Simulation summary

When SnO2 (P42/mnm) is measured, the ionisation energy is 7.9 eV (valence band maximum relative to vacuum). With HSE06@PBE, we obtain for the (100) surface of rutile SnO2 (P42/mnm) (4.8 Å film) an ionization potential of 9.34 eV. With HSE06@PBE, we obtain for the (010) surface of CdHgZnTe3 (Imm2) (4.6 Å film) an ionization potential of 5.68 eV. Calculations on a sheet of ZrSSe with DFT-PBEsol yield an ionization potential of 5.83 eV. With WC, we obtain for an ordered CdSe0.5Te0.5(11-20) slab (P3m1, trigonal) (4.5 Å film) an ionization potential of 5.56 eV. With DFT-PBEsol, we obtain for the (110) surface of CaV2O6 (C2/m) (3.5 Å film) an ionization potential of 6.98 eV. With DFT-r2SCAN, we obtain for the (010) surface of Ga2AlPAs2 (Imm2) (11.9 Å film) an ionization potential of 5.46 eV. With PBEsol+D3(BJ), we obtain for a SrCaPBr(110) slab (P4/mmm, tetragonal) (12.3 Å film) an ionization potential of 3.31 eV. Calculations on an isolated sheet of chromium thiophosphate (C2/m, monoclinic) (1 layer) with rev-vdW-DF2 yield an ionization potential of 5.86 eV. With HSE06@PBE, we obtain for a CuPt-ordered Ga0.5Al0.5As(11-20) slab (10.1 Å film) an ionization potential of 5.49 eV. Calculations on a Mg2AsI(11-20) slab (R3m, rhombohedral) (11.0 Å film) with DFT-PBE yield an ionization potential of 4.93 eV. With HSE06@PBE, we obtain for a sheet of Sn2S3Se (Pmn21) (2 layers) (remark: doubtful) an ionization potential of 6.62 eV. Calculations on a MgScAlO4(11-20) slab (R3m, rhombohedral) (6.5 Å film) with DFT-HSE06 yield an ionization potential of 6.84 eV. With DFT-r2SCAN, we obtain for the (010) surface of HfSiO4 (Cmmm) (6.5 Å film) an ionization potential of 7.58 eV. With DFT-PBEsol, we obtain for a monoclinic digallium triselenide(010) slab (5.8 Å film) an ionization potential of 5.53 eV. With PW91, we obtain for the (010) surface of SnSi5 (Imm2) (5.9 Å film, hydrogen-capped) an ionization potential of 4.41 eV. With DFT-PBEsol, we obtain for a RhTaO4(110) slab (I41md, tetragonal) (4.7 Å film) an ionization potential of 7.14 eV. With PBE+D3(BJ), we obtain for an isolated sheet of ordered InSe0.5S0.5 (P3m1, trigonal) (3 layers) (remark: doubtful) an ionization potential of 5.77 eV. In experiments on AlN (P63mc), the ionisation energy is 9.5 eV (air-exposed epitaxial film, unchanged after sputter and anneal, synchrotron ARUPS). Calculations on a wurtzite aluminum nitride(10-10) slab (P63mc, hexagonal) (5.4 Å film) with DFT (LDA) yield an ionization potential of 5.98 eV. Calculations on an isolated sheet of lead(II) iodide with revPBE yield an ionization potential of 6.38 eV. Calculations on a scandium tantalate(100) slab (Cmmm, orthorhombic) (6.7 Å film) with DFT-PBE yield an ionization potential of 6.99 eV. With DFT-PBEsol, we obtain for a Ga3As2Sb(11-20) slab (P3m1, trigonal) (6.2 Å film) an ionization potential of 4.90 eV. Calculations on a sheet of PtSTe (P3m1) (1 layer) with PBE+D3(BJ) (remark: doubtful) yield an ionization potential of 4.77 eV. Calculations on the (11-20) surface of In5NAs4 (R3m) (6.3 Å film) with DFT-r2SCAN yield an ionization potential of 5.11 eV. Calculations on an isolated sheet of boron nitride (P-6m2, hexagonal) (3 layers) with rev-vdW-DF2 yield an ionization potential of 5.95 eV. With DFT-PBE, we obtain for the (11-20) surface of YScInN3 (P3m1) (6.7 Å film) an ionization potential of 3.81 eV. Calculations on an ordered In0.75Ga0.25N(11-20) slab (R3m, rhombohedral) (3.4 Å film) with DFT-r2SCAN yield an ionization potential of 5.66 eV. Calculations on an isolated sheet of ordered In0.5Ga0.5Se (Cm, monoclinic) (3 layers) with PBE+D3(BJ) yield an ionization potential of 5.35 eV. With rev-vdW-DF2, we obtain for a sheet of BiSbSeTe2 (Pm) (1 layer) (remark: doubtful) an ionization potential of 5.26 eV. With DFT-PBE, we obtain for an α-tin(110) slab (Fd-3m, cubic) (4.7 Å film, hydrogen-capped) an ionization potential of 4.95 eV. Calculations on an isolated sheet of BiSb3Se3Te3 (Pm, monoclinic) (2 layers) with PBE+D3 (remark: doubtful) yield an ionization potential of 4.62 eV. With DFT-r2SCAN, we obtain for the (11-20) surface of KHgAs (P63/mmc) (4.5 Å film) an ionization potential of 2.85 eV. Calculations on the (010) surface of CdZnSe2 (Pmc21) (14.4 Å film) with DFT-PBEsol yield an ionization potential of 5.58 eV.